DFT results

1. Al2CNb3 [P4_132], Cr-for-Nb substitution (Cr(Nb)), 8.33% Cr doping: PBEsol0 (remark: doubtful: the moment doesn't fit the electron count, so bands are partly filled on this k-mesh) calculated electronic gap between occupied and empty levels 0.000 eV, M_tot per cell 1.25 μ_B, highest spin moment of any atom 2.859 μ_B
2. PdPtS4 [P2_1/c], neutral S vacancy (V(S)) (next to 2 Pt and 1 S), periodic cell with 24 atoms: SCAN+rVV10 calculated electronic gap between occupied and empty levels 0.025 eV
3. ordered Sc0.25Al0.75N [Amm2], neutral Al vacancy (V(Al)) (site 1 of 2), periodic cell with 64 atoms: DD-r²SCANH calculated electronic gap between occupied and empty levels 2.222 eV, M_tot per cell 3 μ_B, highest spin moment of any atom 0.575 μ_B
4. FeLa2O6Sn [R-3]: DFT-HSE06 (remark: not the ground state) calculated electronic gap between occupied and empty levels 2.998 eV, highest spin moment of any atom 3.603 μ_B
5. ordered Cd0.125Zn0.875S0.625Se0.375 [P3m1], Sb-for-S substitution (Sb(S)) (site 2 of 5), 1/15 substitution: RS-DDH calculated electronic gap between occupied and empty levels 0.000 eV
6. cadmium monosulfide (CdS) [R3m], neutral Cd vacancy (V(Cd)) (site 2 of 3), periodic cell with 24 atoms: DD-r²SCANH calculated electronic gap between occupied and empty levels 0.000 eV, M_tot per cell 1.997 μ_B, highest spin moment of any atom 0.353 μ_B
7. MnSb2Yb [P4/nmm], Cd-for-Sb substitution (Cd(Sb)) (8-fold site), 1/16 substitution: DFT-HSE06 (remark: 4f levels left out) calculated electronic gap between occupied and empty levels 0.000 eV
8. Sn2Se3Te [Pm]: optB88-vdW calculated electronic gap between occupied and empty levels 0.000 eV
9. C2A (Ca2Al2O5) [Ima2], Ru-for-Al substitution (Ru(Al)) (4-fold site), 1/8 substitution: DFT-HSE06 calculated electronic gap between occupied and empty levels 2.748 eV, M_tot per cell 3 μ_B, highest spin moment of any atom 1.779 μ_B
10. ordered In0.625Ga0.375Te0.125Se0.875 [P3m1], Hg-for-In substitution (Hg(In)) (site 5 of 5), 1/15 substitution: HSE06+D3(BJ) calculated electronic gap between occupied and empty levels 0.000 eV
11. AlFe2Mn [I4/mmm], Zn-for-Al substitution (Zn(Al)), 1/8 substitution: DFT-PBEsol (remark: doubtful: the moment doesn't fit the electron count, so bands are partly filled on this k-mesh) calculated electronic gap between occupied and empty levels 0.000 eV
12. ordered SrHf0.5Ti0.5O3 [C2/m], Ta-for-Ti substitution (Ta(Ti)), 1/4 substitution: DFT-PBEsol calculated electronic gap between occupied and empty levels 0.000 eV
13. CuLiO4Sr2 [P4/mmm], neutral Cu vacancy (V(Cu)), periodic cell with 32 atoms: PBE0-1/3 calculated electronic gap between occupied and empty levels 2.098 eV, M_tot per cell 3 μ_B, highest spin moment of any atom 0.599 μ_B
14. In4S4Si [Cc], Mg-for-In substitution (Mg(In)) (site 3 of 4), 1/16 substitution: DFT-HSE06 calculated electronic gap between occupied and empty levels 0.000 eV
15. AsBr2Pb4Sb [P2/m], S-for-Br substitution (S(Br)) (site 2 of 2), 1/8 substitution: DFT-r2SCAN calculated electronic gap between occupied and empty levels 0.000 eV
16. Li3VOF5 [P1]: DD-RSH-CAM calculated electronic gap between occupied and empty levels 9.419 eV, highest spin moment of any atom 0.881 μ_B
17. Al6AsNSb4 [C2], Te-for-Sb substitution (Te(Sb)) (site 1 of 4), 6.25% Te doping: DFT (LDA) calculated electronic gap between occupied and empty levels 0.000 eV
18. PdSc2 [Fd-3m], Mg-for-Sc substitution (Mg(Sc)) (14-fold site), 1/16 substitution: DFT-r2SCAN calculated electronic gap between occupied and empty levels 0.000 eV
19. C2LaRh [P4_1], Ni-for-Rh substitution (Ni(Rh)), 1/8 substitution: optB86b-vdW calculated electronic gap between occupied and empty levels 0.000 eV
20. rutile TiO2 [P42/mnm], Re substituting for Ti, 1 in 16: DFT-HSE06 calculated electronic gap between occupied and empty levels 1.739 eV, M_tot per cell 3 μ_B, highest spin moment of any atom 1.663 μ_B
21. strontium aluminum niobate (Sr2AlNbO6) [Fm-3m], Na-for-Al substitution (Na(Al)), 1/4 substitution: DD-RSH-CAM calculated electronic gap between occupied and empty levels 2.990 eV, M_tot per cell 2 μ_B, highest spin moment of any atom 0.707 μ_B
22. K2Li2S4Th [C2/m], Ca-for-K substitution (Ca(K)), 1/8 substitution: DFT-HSE06 calculated electronic gap between occupied and empty levels 0.000 eV
23. CuAu-ordered copper indium disulfide [P-4m2], O-for-S substitution (O(S)), 1/16 substitution: DFT-r2SCAN calculated electronic gap between occupied and empty levels 0.107 eV
24. AsBa2BiCd [Cmc2_1], Ge-for-As substitution (Ge(As)), 1/6 substitution: DFT-HSE06 calculated electronic gap between occupied and empty levels 0.125 eV, M_tot per cell 1 μ_B, highest spin moment of any atom 0.289 μ_B